First-principles data

formula, space group, system, theory, remark, isotropic ²⁹Si hyperfine coupling a [MHz], axial ²⁹Si hyperfine coupling b (A∥ = a + 2b) [MHz]
zincblende SiGe, No. 216, "Ni-for-Si substitution (Ni_{Si}), an ordered alloy, charge -1, spin 1/2, about Cs symmetry, nucleus: Si with 4 Ge at 2.40 to 2.43 Å, 3.71 Å from the atom with the most spin, mean of 2 alike", r²SCAN on HSE06 geometries, not the lowest state that a search found; not HSE06's ground state; the isotropic part lacks core polarization, -19.2, -1.99
4H-SiC, No. 186, "Ru at an interstitial site (Ru_{i}), 4H polytype, charge -1, spin 1/2, about C1 symmetry, nucleus: Si with 4 C at 1.86 to 2.01 Å and 1 Ru at 2.28 Å, 2.28 Å from the atom with the most spin", DD-PBE0 on HSE06 geometries, the isotropic part lacks core polarization, 13.3, -0.63
diamond cubic Si, Fd-3m, "Au on Si's site next to Ga on Si's site, charge -1, spin 1/2, about Cs symmetry, nucleus: Si with 4 Si at 2.35 to 2.37 Å, 2.36 Å from the atom with the most spin, mean of 2 alike", HSE, the isotropic part lacks core polarization, -17.3, -3.84
quartz (SiO2), No. 154, "complex formed by a Ga-for-Si substitution and a P-for-Si substitution (Ga_{Si}–P_{Si}), charge +1, spin 1/2, about C1 symmetry, nucleus: Si with 4 O at 1.60 to 1.64 Å, 3.87 Å from the atom with the most spin", HSE, "HSE06, which gave the structure, may spread the hole too far; the isotropic part lacks core polarization", 3.69, -0.52